Calculated properties

orthorhombic lanthanum indate was studied in DFT (r2SCAN), where its maximum M2 (longitudinal acoustic mode) equals 1.03 10⁻¹⁵ s³/kg, its maximum Brillouin figure of merit n⁷p²/(ρv) equals 11.3 10⁻⁹ m² s/kg, its pressure derivative of the average refractive index (dn/dP) equals -1.56 10⁻³ per GPa and its largest stress-optical coefficient equals 4.49 per TPa.

wurtzite InP (P63mc) was studied in DFT (r2SCAN), where its maximum M2 (longitudinal acoustic mode) equals 42.58 10⁻¹⁵ s³/kg, its maximum Brillouin figure of merit n⁷p²/(ρv) equals 603.2 10⁻⁹ m² s/kg, its pressure derivative of the average refractive index (dn/dP) equals -20.15 10⁻³ per GPa and its largest stress-optical coefficient equals 20.52 per TPa.

Within r2SCAN+rVV10, BeSiAsP (Cc) is found to have a maximum M2 (longitudinal acoustic mode) of 4.34 10⁻¹⁵ s³/kg, a maximum Brillouin figure of merit n⁷p²/(ρv) of 175 10⁻⁹ m² s/kg, a pressure derivative of the average refractive index (dn/dP) of -0.55 10⁻³ per GPa and a largest stress-optical coefficient of 15.69 per TPa.

ScInTe₃ (No. 36) was studied in r2SCAN+rVV10, where its maximum M2 (longitudinal acoustic mode) equals 1281.2 10⁻¹⁵ s³/kg, its maximum Brillouin figure of merit n⁷p²/(ρv) equals 5705.9 10⁻⁹ m² s/kg, its pressure derivative of the average refractive index (dn/dP) equals 90.99 10⁻³ per GPa and its largest stress-optical coefficient equals 107.56 per TPa.